Calculated properties

Within ωB97M-V/SMD//B3LYP-D4 with 12 explicit outer waters, the reaction [Pb(C₂O₄)(H₂O)₃] + C₂O₄²⁻ ⇌ [Pb(C₂O₄)₂(H₂O)]²⁻ + 2 H₂O in aqueous solution (ligand, in any protonation state: oxalate) (remark: this method missed its lab check; the method's mean absolute error on like measurements is 2.5 log units) is found to have a log10 of the association constant at 25 °C of 1.8 and a standard Gibbs free energy of reaction at 25 °C of -10.5 kJ/mol. Within r2SCAN+rVV10, h-BN-like GaN with 33.3% Lu substitution on the cation sublattice, layers constrained to be planar (clamped to the wurtzite phase's (0001) plane at +1% biaxial strain, one quasi-random Ga32Lu16N48 cell) (remark: not checked against measurements) is found to have an energy referenced to the wurtzite film of 293.8 meV per formula unit. hexagonal wurtzite Al₀.₇₅Sc₀.₂₅N with a cation-site Hf fraction of 2.08% and an anion-site C fraction of 2.08% (stress-free, one quasi-random Al35Sc12HfCN47 cell, uniform polarization reversal through the layered hexagonal structure) was studied in HSE06 on r2SCAN+rVV10 geometries (remark: not checked against measurements), where its polarization switching barrier equals 107.4 meV per formula unit. Within HISS, Ca on Ga's site next to a vacancy of Ga in wurtzite GaN (P63mc) (net spin 1 μB at charge +1 and 0 μB at charge 0) (remark: the same atoms are lower as another defect; such barriers missed their lab check, and real ones can be far lower) is found to have an Eb,n (classical, CC diagram, q = +1 before capture) of 1.22 eV, a Marcus-theory energy barrier to electron capture, initial charge +1 of 1.19 eV and an activation barrier for capture of a hole at charge 0, Marcus model of 0.12 eV. Within PBEsol on HSE06 geometries, Zn at an interstitial site in zinc-blende SiGe (an ordered alloy, charge +1, spin 1/2, about Td symmetry, nucleus: Ge with 4 Si at 2.40 to 2.47 Å and 1 Zn at 2.83 Å, 2.83 Å from the atom with the most spin, mean of 6 alike) (remark: another electronic state than HSE06's; not a gapped ground state in this method) is found to have an atomic spin population (Voronoi partitioning) of 0.004 electrons. Within ωB97M-V/SMD//B3LYP-D4, the Si etch reaction in which OH⁻(aq) accompanied by N(CH₃)₄⁺(aq) cleaves the Si-Si bond of the model cluster SiH₂(OH)-SiH₃ (3 further explicit waters, etchant at 1 mol/L, its parts already together, associative path) (remark: this method missed its lab check; the change with temperature is unreliable) is found to have an effective activation Gibbs energy at 80 °C (maximum rise above the lowest preceding minimum, reactants included) of 54.7 kJ/mol and a log10 of the per-bond transition state theory rate in s⁻¹ at 80 °C with 1 M preformed etchant complex of 4.8. [CrO₂(C₆H₇O₇)(OH)]⁰(aq) (tetrahedral, singlet, ligand bound by 1 alcohol O, protonated at carboxyl O ×3; ligand, in any protonation state: citrate) was studied in ωB97M-V/SMD//B3LYP-D4 with 12 explicit outer waters, where its total charge on the outer waters from IAO population analysis equals 0.22 e. Within r2SCAN ΔSCF on r2SCAN+rVV10 geometries, a C atom (bonded to O and Co; C-O 1.14 Å, C-Co 1.76 Å; one of 5 alike) of intact adsorbed dicobalt hexacarbonyl tert-butylacetylene on clean a-InGaZnO₄ slab (coverage 0.86 per nm²) (remark: not checked against measurements; one small patch, and a learned potential made the glass) is found to have an initial-state part of the C 1s shift (relative to C bonded to O and Co in gaseous CCTBA, a mean over 6 such atoms) of 0.84 eV. A surface Si atom (bonded to 3 Si, and to N of the adsorbate; 0.3 Å below the adsorbate-free surface's top heavy atom; one of 2 alike) beside intact adsorbed Ta(NtBu)(NEt2)3 on clean Si(100)-p(2×2) with buckled dimers (coverage 0.42 per nm²) was studied in r2SCAN ΔSCF on r2SCAN+rVV10 geometries (remark: its lab check passed, but had no case like this; at best metastable, as a reacted form is lower), where its BE(Si 2p3/2) relative to E_vac of the surface prior to adsorption (single-line experimental calibration) equals 104.67 eV, its silicon 2p3/2 core-electron binding energy shift (ΔCEBE) from the same level in the substrate equals 0.43 eV, its initial-state contribution to the Si 2p3/2 core-level shift relative to the substrate peak equals 0.32 eV and its final-state component of the Si 2p3/2 CLS (referenced to the substrate line) equals 0.11 eV. Within DFT (PBEsol), C diffusion along the coincidence interface of Mo(110) with Ru(0001) (matched at 15:16 surface cells, rotated by 24.7°, Ru strained by 3% and 0.9%) (remark: the same calculation in r2SCAN missed its lab check; an idealized interface) is found to have a ΔE_sub of C relative to the most stable C state there of 1.45 eV and a relative stability of the C interstitial (energy above the lowest-energy C state there) of 0.00 eV. Within r2SCAN-D4/SMD//B3LYP-D4, the attack of H₃PO₄(aq) that breaks the Si–N bond of SiF₃-NHSiH₃ (a cluster representing silicon nitride) (4 further explicit waters, etchant at 1 mol/L, associative path) (remark: this method missed its lab check) is found to have a G(TS1) − G(separated reactants) for Si–O formation at 25 °C of 17.8 kJ/mol, a free-energy difference at 25 °C (first intermediate, an adduct, minus separated reactants) of -6.1 kJ/mol, a ΔG of TS2 vs. separated reactants (H transfer, 25 °C) of 7.4 kJ/mol, a Gibbs free energy of the second intermediate (adduct) relative to the separated reactants at 25 °C of -10.7 kJ/mol, a G_rel of the 3rd TS (Si-O bond-forming step, T = 25 °C, zero at separated reactants) of 7.6 kJ/mol and a Gibbs energy of the third reaction intermediate (adduct) minus the summed Gibbs energies of the individual reactants at 25 °C of -39.9 kJ/mol. Within r2SCAN ΔSCF on r2SCAN+rVV10 geometries, a Cl atom (bonded to Sn; one of 2 alike) of intact adsorbed SnCl4 on bare CoSi2(111), ending in a Si-Co-Si trilayer (coverage 0.91 per nm²) (remark: its lab check passed, but had no case like this; partly dissociated, with a bond stretched by over 18%; at best metastable, as a reacted form is lower) is found to have a Cl 2p3/2 core-level binding energy (CLBE, Fermi-level reference, aligned to one measured peak) of 198.05 eV. Within ωB97M-V//ωB97X-D3(BJ), the gas-phase dissociation Ni(OH)(iPr-amd)⁺ → Ni(OH)⁺ + iPr-amd (iPr-amd: N,N'-diisopropylacetamidinato) (remark: not checked against measurements; a ground state's spin is unsure) is found to have a dissociation energy (T = 0 K) of 4.78 eV. Within r2SCAN+rVV10, the band of the C-C stretch of CH bonded to two C and Co (the lower in wavenumber of 2 such; one mode per cell) at the reacting site after the step CoCp(CO)2 → Co(C5H5)(CO)* + CO* on Rh(111) with no preadsorbed species (1.0 nm² cell) (remark: such values missed their lab check in r2SCAN+rVV10; the product may have lower forms) is found to have a harmonic frequency ω of 1133 1/cm and a harmonic wavenumber after deuteration (H → D) of 1075 1/cm. Within DFT (r2SCAN), a Zn atom (bonded to 4 O; to 5 O without the defect; 2.46 Å from the defect) at interstitial H (charge +1; as a hydroxyl; nearest metals Zn at 2.5 Å, In at 2.5 Å, Ga at 2.7 Å, In at 2.7 Å and In at 2.9 Å) in a-InGaZnO (In:Ga:Zn = 2:1:1) (remark: such values missed their lab check; a learned potential made the glass; includes a lasting rearrangement of the glass) is found to have a ⁶⁷Zn NMR quadrupolar coupling parameter C_Q of -11.4 MHz and an electric field gradient asymmetry parameter of 0.65. Within DFT (r2SCAN), Nb diffusion along the Σ17 (530)[001] symmetric tilt grain boundary in bcc Mo (remark: this method missed its lab check; may depend on the cell's width) is found to have an activation energy in the easiest direction minus the bulk value of -1.31 eV and a minimum Qgb plus segregation energy, relative to lattice diffusion of -1.51 eV. Within r2SCAN on PBEsol geometries, Sb on W's site at the ⟨100⟩ edge dislocation in W (Im-3m) (Burgers vector ⟨100⟩, line along ⟨011⟩, glide plane (011), one defect per 8.9 Å of line) (remark: this method missed its lab check) is found to have a binding energy to the dislocation (positive = attractive) of 2.28 eV. nitrogen vacancy (V_N) in the vicinity of the HfO₂/GaN(0001) interface (6.2 Å into the GaN from interface 2, the N face, (000-1), of GaN against HfO2, total charge +2, reaction: H in the N vacancy → the vacancy + H on a nearby anion) was studied in r2SCAN + transition-state theory with a kT/h prefactor (remark: one path at one site in one model; an end point may not be fully relaxed; a higher saddle may be missing; the products have a lower arrangement; not checked against measurements), where its log10 of the backward rate constant in s⁻¹, including ZPE correction, at 125 °C equals 5.0 and its log10 of the backward rate constant in s⁻¹, including ZPE correction, at 400 °C equals 8.5. The vacancy-Si pair (V_C–Si_C) in 4H-SiC (on the quasi-cubic site of C and the quasi-cubic site of C, net spin 0 μB at charge +2 and 1 μB at charge +1) was studied in DD-r2SCAN (remark: such values missed their lab check), where its energy released on relaxing charge state +2 from the equilibrium geometry of charge state +1 to its own equals 0.54 eV, its Huang–Rhys factor S for relaxation in charge state +2 from the geometry of charge state +1 equals 14, its accepting-mode phonon energy ħΩ for charge state +2, along the +2/+1 configuration coordinate equals 35 meV, its energy released on relaxing charge state +1 from the equilibrium geometry of charge state +2 to its own equals 0.54 eV, its Huang–Rhys factor S for relaxation in charge state +1 from the geometry of charge state +2 equals 13 and its accepting-mode phonon energy ħΩ for charge state +1, along the +2/+1 configuration coordinate equals 36 meV. Within DFT (PBEsol), an adsorbed In monomer at a type-B step (triangular microfacet) on Hf(0001) (remark: the same calculation in r2SCAN+rVV10 missed its lab check on barriers) is found to have an upper-terrace surface diffusion activation energy, hop mechanism of 0.202 eV, a hopping activation energy along the base of the step of 0.291 eV, a downhill hopping barrier across the step, from the upper edge of 0.808 eV, an additional step-edge barrier for hopping down, taken as descent saddle energy minus terrace saddle energy of 0.662 eV, an interlayer diffusion barrier by the exchange (push-out) mechanism, from the upper step edge of 0.318 eV and an Ehrlich–Schwoebel barrier for exchange (step-descent saddle energy minus terrace saddle energy) of 0.172 eV. Within ωB97M-V/SMD//B3LYP-D4, the intermediate in the aqueous cleavage of the Ti-N bond of TiF3-NH2 (a cluster model of the oxidised surface of a nitride of Ti) by HF2⁻ (3 further explicit waters, etchant at 1 mol/L, a path on which the metal first binds the new group; at this point: with the bond whole and a new group other than water on the metal) is found to have a Ti(central)–N(leaving) Wiberg index of 0.35, a charge of the central Ti in Knizia's intrinsic atomic orbital scheme of 1.64 e, an IAO partial charge of the leaving nitrogen atom of -0.79 e and a Wiberg bond order of the new Ti–O bond of 0.48. the product complex of the gas-phase reaction Ru(cyclo[CHCHCHCHN])(EtCp) + Si(OH)3(Si(OH)3) → Ru(Si(OH)3)(EtCp) + Si(OH)3(cyclo[NCHCHCHCH]) (singlet; second reactant: a molecular model of an oxygen vacancy, which is an Si-Si bond; surface modeled: silica) was studied in r2SCAN-D4//ωB97X-D3(BJ) (remark: not checked against measurements), where its H − H(separated reactants) at 298 K equals -98.3 kJ/mol. Na on In's site in InAl3P4 (P-43m) (an ordered alloy) was studied in hybrid DFT (HSE06), where its most positive thermodynamically stable charge state equals 1 e and its lowest value of q among the stable charge states equals -2 e. interstitial Pd inside the layer in free-standing monolayer 2H-MoSe2 was studied in hybrid DFT (HSE06) (remark: the same atoms are lower as another defect; the spin is unsure; may be a broken-symmetry spin state; such sites, shapes and spins missed their lab check), where its total magnetic moment (spin only) in charge state -2 equals 0.0 Bohr magnetons.